Computed values

optB88-vdW gives the (010) surface of CuInSSe (Cc) (12.2 Å film) an electron affinity (EA) of 4.7 eV.
GGA-PBE predicts that B33 ZrNi(001) surface (10.2 Å thick) has a surface formation energy of 1.9 J/m2.
revPBE predicts that BaSrNb2O6 (P4/mmm) (remark: doubtful) has an electronic density of states near the Fermi level (within about 0.4 eV) of 0.248 states/eV per atom.
GGA-PBE gives SrCaTiRuO6 (Pmmm) a ΔHf of -2.5 eV atom⁻¹.
GGA-PBE predicts that a two-dimensional crystal of WMoTe2S2 has a ΔHf of -0.5 eV atom⁻¹.
HSE gives ZrGeO4(100) surface (I-4m2) (5.7 Å thick) a valence band maximum below the vacuum level of 7.5 eV.
In experiments on bulk ZrO2 (phase not stated), the band gap is 5.8 eV. HSE06@PBE predicts that ferroelectric orthorhombic ZrO2(100) surface (7.9 Å thick) (remark: doubtful: the cells may differ in a second way, such as a distortion that only some of them made, so their differences needn't come from the stated change) has a calculated energy band gap of 5.5 eV.
GGA-PBEsol gives a neutral Co vacancy in CoNiSi4 (R-3m) (24-atom cell, from the pure elements) a formation energy of 3.1 eV.
PBEsol+D3(BJ) predicts that a two-dimensional crystal of BiTeI (P3m1) (1-layer) has an orientationally averaged effective hole mass (harmonic average) of 0.774 m_0.
LDA predicts that InSb3Te6 (Cm) has a mean atomic volume of 31 Å³ per atom.
r²SCAN+rVV10 gives Hg2ZnTe3(010) surface (Imm2) (20.6 Å thick) an electron affinity (EA) of 4.5 eV.
PET-OMat-S (machine-learned potential) predicts that In2Ga5P7 (R3m) has a bulk modulus B of 70 GPa.
In the lab, In2O3 (Ia-3) shows an ionisation energy of 8.15 eV. GGA-PBE predicts that rhombohedral In2O3(0001) surface (4.9 Å thick) has a valence band maximum below the vacuum level of 5.6 eV.
Experimentally, GeO2 (P3121) has a = 4.972, c = 5.684 Å (trigonal, C8 type) and a density of 4.228 g/cm³ (hexagonal, α-quartz type). GGA-PBEsol predicts that alpha-quartz GeO2 has an a of 4.988 Å, a c-axis lattice parameter of 5.692 Å, a ρ of 4.250 g/cm^3, an average nearest-neighbor distance of 1.752 Å and a closest atom–atom distance of 1.752 Å.
MACE-MPA-0 (machine-learned potential) predicts that SrZn2Si2(010) surface (Imm2) (8.9 Å thick) has a surface formation energy of 0.6 J/m2.
LDA predicts that a substitutional Cu impurity at the Mg site (site 2 of 3) in Mg2ZnO3 (P-6m2) (doped with 8.33% copper) (remark: doubtful) has a net magnetic moment of the simulation cell (spin only) of 0.000 μ_B and a largest atomic spin magnetic moment of 0.000 μ_B.